{"formula": "α-quartz SiO2(0001) with a geminal silanol surface concentration of 9.7 × 10¹⁴ cm⁻²", "case": "Al atom (in C6H20AlN3; bonded to 3 N, and to O of the surface) of reacted Al(NMe2)3 (turned into C6H20AlN3 (with H2 from the slab, on O)), surface concentration Γ = 0.70 nm⁻²", "xc": "HSE06 ΔSCF on r²SCAN+rVV10 geometries", "remark": "its lab check passed, but had no case like this; its calibration, in a metal, may not carry over; other products may be lower", "E_B(Al 2p3/2) (adsorbate-free surface E_vac = 0, calibrated to one experimental line) [eV]": 80.21}
{"formula": "bare α-Al2O3(0001)", "case": "surface Al atom (bonded to 3 O, and to Cl of the adsorbate; 0.3 Å above the adsorbate-free surface's top heavy atom; one of 3 alike) beside intact adsorbed NbCl5, coverage 0.73 per nm²", "xc": "PBEsol ΔSCF on r²SCAN+rVV10 geometries", "remark": "its lab check passed, but had no case like this; its calibration, in a metal, may not carry over; at best metastable, as a reacted form is lower", "E_B(Al 2p3/2) (adsorbate-free surface E_vac = 0, calibrated to one experimental line) [eV]": 78.71}
{"formula": "hydroxylated monoclinic ZrO2(001), with 7.5 bridging OH per nm²", "case": "Al atom (in C4H10Al; bonded to 2 C, and to 2 O of the surface) of the adsorbed product of the step O-H* + AlEt3 → O-AlEt2* + C2H6, coverage 0.93 per nm²", "xc": "r²SCAN ΔSCF on r²SCAN+rVV10 geometries", "remark": "its lab check passed, but had no case like this; its calibration, in a metal, may not carry over; the product may have lower forms", "E_B(Al 2p3/2) (adsorbate-free surface E_vac = 0, calibrated to one experimental line) [eV]": 77.34}
{"formula": "AlN(10-10) with one NH2 adsorbed at each top-layer Al site and one H at each top-layer N site", "case": "Al atom (in C3H10AlN2O; bonded to O and N, and to 3 N of the surface) of the adsorbed product of the step N-AlMe(OiPr)* + N2H4 → N-Al(OiPr)(NHNH2)* + CH4 (earlier: AlMe2(OiPr) monomer binds at N-H and loses Me as CH4), surface concentration Γ = 1.08 nm⁻²", "xc": "r²SCAN ΔSCF on r²SCAN+rVV10 geometries", "remark": "its lab check passed, but had no case like this; its calibration, in a metal, may not carry over; the product may have lower forms", "E_B(Al 2p3/2) (adsorbate-free surface E_vac = 0, calibrated to one experimental line) [eV]": 77.67}
{"formula": "hydroxylated (-111) surface of monoclinic HfO2 with 2.3 terminal and 2.3 bridging OH groups per nm²", "case": "Al atom (bonded to 3 N, and to O of the surface) of intact adsorbed Al(NMe2)3, surface concentration Γ = 0.76 nm⁻²", "xc": "PBEsol ΔSCF on r²SCAN+rVV10 geometries", "remark": "its lab check passed, but had no case like this; its calibration, in a metal, may not carry over", "E_B(Al 2p3/2) (adsorbate-free surface E_vac = 0, calibrated to one experimental line) [eV]": 78.14}
{"formula": "bare Rh(111) slab", "case": "Al atom (in C2H6Al; bonded to 2 C, and to 3 Rh of the surface) of the adsorbed product of the step AlMe3 → AlMe2* + Me*, surface concentration Γ = 1.01 nm⁻²", "xc": "PBEsol ΔSCF on r²SCAN+rVV10 geometries", "remark": "its lab check passed, but had no case like this; its calibration, in a metal, may not carry over; the product may have lower forms", "E_B(Al 2p3/2) (E_F = 0, calibrated to one experimental line) [eV]": 72.54}
{"formula": "bare Al(111)", "case": "surface Al atom (bonded to 9 Al, and to Al of the adsorbate; 0.1 Å above the adsorbate-free surface's top heavy atom) beside the adsorbed product of the step AlMe3 → AlMe2* + Me*, coverage 0.91 per nm²", "xc": "r²SCAN ΔSCF on r²SCAN+rVV10 geometries", "remark": "its lab check passed, but had no case like this; the product may have lower forms", "E_B(Al 2p3/2) (E_F = 0, calibrated to one experimental line) [eV]": 72.45, "Al 2p3/2 CLS relative to the substrate component [eV]": -0.20, "initial-state contribution to the Al 2p3/2 core-level shift relative to the substrate peak [eV]": -0.18, "Al 2p3/2 final-state shift vs. the substrate line [eV]": -0.02}
{"formula": "bare RuAl(110)", "case": "surface Al atom (bonded to 6 Ru and 2 Al, and to Ru of the adsorbate; 0.1 Å below the adsorbate-free surface's top heavy atom; one of 2 alike) beside intact adsorbed RuCp2, coverage 1.00 per nm²", "xc": "PBEsol ΔSCF on r²SCAN+rVV10 geometries", "remark": "its lab check passed, but had no case like this; partly dissociated, with a bond stretched by over 18%; its calibration, in a metal, may not carry over; at best metastable, as a reacted form is lower", "E_B(Al 2p3/2) (E_F = 0, calibrated to one experimental line) [eV]": 71.79}
{"formula": "bare Si(111), with adatoms and rest atoms (2×2)", "case": "Al atom (in CH3AlCl; bonded to C and Cl, and to 2 Si of the surface) of reacted AlMe2Cl (split into CH3AlCl (on Si) and CH3 (on Si)), surface concentration Γ = 0.65 nm⁻²", "xc": "PBEsol ΔSCF on r²SCAN+rVV10 geometries", "remark": "its lab check passed, but had no case like this; the real surface's full reconstruction is left out; its calibration, in a metal, may not carry over; other products may be lower", "E_B(Al 2p3/2) (adsorbate-free surface E_vac = 0, calibrated to one experimental line) [eV]": 78.16}
{"formula": "bare Pt(111) slab", "case": "Al atom (bonded to 9 Pt of the surface) of the adsorbed product of the step AlMe2* → AlMe* + Me* (earlier: AlMe3 monomer dissociates at its bond to Me), surface concentration Γ = 0.94 nm⁻²", "xc": "r²SCAN ΔSCF on r²SCAN+rVV10 geometries", "remark": "its lab check passed, but had no case like this; one Me had left the Al atom beforehand, which the equation doesn't show; the program warned about the relaxation's electronic state; its calibration, in a metal, may not carry over; the product may have lower forms", "E_B(Al 2p3/2) (E_F = 0, calibrated to one experimental line) [eV]": 72.75}
{"formula": "bare Mo(110)", "case": "Al atom (bonded to 3 H and N, and to 3 Mo of the surface) of intact adsorbed AlH3(NMe3), coverage 0.89 per nm²", "xc": "r²SCAN ΔSCF on r²SCAN+rVV10 geometries", "remark": "its lab check passed, but had no case like this; its calibration, in a metal, may not carry over; at best metastable, as a reacted form is lower", "E_B(Al 2p3/2) (E_F = 0, calibrated to one experimental line) [eV]": 73.21}
{"formula": "bare Ge(100) slab with p(2×2) dimer buckling", "case": "Al atom (in CH3Al; bonded to C, and to 3 Ge of the surface) of the adsorbed product of the step AlMe2* → AlMe* + Me* (earlier: AlMe3 monomer dissociates at its bond to Me), surface concentration Γ = 0.78 nm⁻²", "xc": "HSE06 ΔSCF on r²SCAN+rVV10 geometries", "remark": "its lab check passed, but had no case like this; its calibration, in a metal, may not carry over; the product may have lower forms", "E_B(Al 2p3/2) (adsorbate-free surface E_vac = 0, calibrated to one experimental line) [eV]": 77.83}